Formula, Symmetry, Theory, Result
rhombohedral Rh3Sr2Zn, R-3m, r2SCAN, interband ε2 (0.5 eV) 50; interband ε2 (0.75 eV) 63; interband ε2 (1 eV) 40; interband ε2 (1.25 eV) 36; interband ε2 (1.5 eV) 24; interband ε2 (2 eV) 17
cubic AuSn, Fm-3m, r2SCAN, interband ε2 (3 eV) 4.8; interband ε2 (5 eV) 2.9
tetragonal InPdY2, P4/mmm, r2SCAN, interband ε2 (3 eV) 11; interband ε2 (5 eV) 9.3
orthorhombic Cu2PtY6, Immm, r2SCAN, interband ε2 (0.5 eV) 62; interband ε2 (0.75 eV) 42; interband ε2 (1 eV) 31; interband ε2 (1.25 eV) 28; interband ε2 (1.5 eV) 27; interband ε2 (2 eV) 20
tetragonal CaPt2Sc2, I4/mmm, r2SCAN, interband ε2 (3 eV) 6.1; interband ε2 (5 eV) 7.8
orthorhombic C4RhSc3, Immm, r2SCAN, interband ε2 (3 eV) 12; interband ε2 (5 eV) 9.0
hexagonal Cr3Hf2Si, P63/mmc, r2SCAN, interband ε2 (0.5 eV) 58; interband ε2 (0.75 eV) 53; interband ε2 (1 eV) 50; interband ε2 (1.25 eV) 40; interband ε2 (1.5 eV) 35; interband ε2 (2 eV) 28
monoclinic Au5Ge2Sn2, C2/m, r2SCAN, interband ε2 (3 eV) 13; interband ε2 (5 eV) 4.8
YZnGe, P63/mmc, r2SCAN, interband ε2 (3 eV) 15; interband ε2 (5 eV) 9.8
hexagonal B4NbY, P6/mmm, r2SCAN, interband ε2 (3 eV) 15; interband ε2 (5 eV) 10
monoclinic Cu2RuSc8, C2/m, r2SCAN, interband ε2 (3 eV) 13; interband ε2 (5 eV) 6.2
hexagonal NbRh3, P63/mmc, r2SCAN, interband ε2 (0.5 eV) 52; interband ε2 (0.75 eV) 34; interband ε2 (1 eV) 33; interband ε2 (1.25 eV) 26; interband ε2 (1.5 eV) 28; interband ε2 (2 eV) 34
tetragonal AlMn5Ti4, P4/mmm, r2SCAN, interband ε2 (3 eV) 18; interband ε2 (5 eV) 9.7
Y6AgAu5, Cmmm, r2SCAN, interband ε2 (0.5 eV) 61; interband ε2 (0.75 eV) 49; interband ε2 (1 eV) 27; interband ε2 (1.25 eV) 11; interband ε2 (1.5 eV) 6.0; interband ε2 (2 eV) 5.1
Pt3Ag2, I4/mmm, r2SCAN, interband ε2 (0.5 eV) 75; interband ε2 (0.75 eV) 50; interband ε2 (1 eV) 37; interband ε2 (1.25 eV) 33; interband ε2 (1.5 eV) 31; interband ε2 (2 eV) 19
Ru2B3, P63/mmc, r2SCAN, interband ε2 (0.5 eV) 15; interband ε2 (0.75 eV) 12; interband ε2 (1 eV) 9.7; interband ε2 (1.25 eV) 16; interband ε2 (1.5 eV) 16; interband ε2 (2 eV) 11
hexagonal AlGa3Zn3, P63/m, r2SCAN, interband ε2 (0.5 eV) 372; interband ε2 (0.75 eV) 158; interband ε2 (1 eV) 77; interband ε2 (1.25 eV) 41; interband ε2 (1.5 eV) 24; interband ε2 (2 eV) 10
orthorhombic Ga4PtSr, Cmcm, r2SCAN, interband ε2 (0.5 eV) 99; interband ε2 (0.75 eV) 69; interband ε2 (1 eV) 38; interband ε2 (1.25 eV) 35; interband ε2 (1.5 eV) 34; interband ε2 (2 eV) 22
tetragonal LaMg6Zn2, P4/mmm, r2SCAN, interband ε2 (3 eV) 6.2; interband ε2 (5 eV) 2.3
tetragonal Ga11Ti5, P4mm, r2SCAN, interband ε2 (3 eV) 22; interband ε2 (5 eV) 17
Sr2Ir3PtGe4, P-4m2, r2SCAN, interband ε2 (0.5 eV) 67; interband ε2 (0.75 eV) 49; interband ε2 (1 eV) 45; interband ε2 (1.25 eV) 41; interband ε2 (1.5 eV) 27; interband ε2 (2 eV) 11
tetragonal CCoCuLa2, P4/mmm, r2SCAN, interband ε2 (3 eV) 9.5; interband ε2 (5 eV) 6.5
monoclinic Al3GaZn, P21/m, r2SCAN, interband ε2 (0.5 eV) 234; interband ε2 (0.75 eV) 153; interband ε2 (1 eV) 94; interband ε2 (1.25 eV) 51; interband ε2 (1.5 eV) 34; interband ε2 (2 eV) 16
orthorhombic Cu2Hf3Rh, Cmmm, r2SCAN, interband ε2 (0.5 eV) 63; interband ε2 (0.75 eV) 64; interband ε2 (1 eV) 53; interband ε2 (1.25 eV) 28; interband ε2 (1.5 eV) 22; interband ε2 (2 eV) 14
Pd2Pt9In, P4/mmm, r2SCAN, interband ε2 (0.5 eV) 155; interband ε2 (0.75 eV) 100; interband ε2 (1 eV) 64; interband ε2 (1.25 eV) 45; interband ε2 (1.5 eV) 34; interband ε2 (2 eV) 21
tetragonal Ga2InMg3, P4/mmm, r2SCAN, interband ε2 (3 eV) 10; interband ε2 (5 eV) 1.7
orthorhombic Ag2AuSr, Cmcm, r2SCAN, interband ε2 (0.5 eV) 42; interband ε2 (0.75 eV) 53; interband ε2 (1 eV) 32; interband ε2 (1.25 eV) 25; interband ε2 (1.5 eV) 23; interband ε2 (2 eV) 13
monoclinic Ag4Al2Zn5, P2/m, r2SCAN, interband ε2 (0.5 eV) 104; interband ε2 (0.75 eV) 86; interband ε2 (1 eV) 55; interband ε2 (1.25 eV) 42; interband ε2 (1.5 eV) 38; interband ε2 (2 eV) 25
tetragonal FeIr2Rh, I4/mmm, r2SCAN, interband ε2 (0.5 eV) 115; interband ε2 (0.75 eV) 112; interband ε2 (1 eV) 75; interband ε2 (1.25 eV) 59; interband ε2 (1.5 eV) 51; interband ε2 (2 eV) 42
tetragonal CoCr2Ir, P4/mmm, r2SCAN, interband ε2 (0.5 eV) 62; interband ε2 (0.75 eV) 50; interband ε2 (1 eV) 34; interband ε2 (1.25 eV) 31; interband ε2 (1.5 eV) 35; interband ε2 (2 eV) 28
orthorhombic InMg6Pt2, Immm, r2SCAN, interband ε2 (3 eV) 6.9; interband ε2 (5 eV) 3.3
orthorhombic Ca5In2Si2, Cmce, r2SCAN, interband ε2 (3 eV) 11; interband ε2 (5 eV) 4.4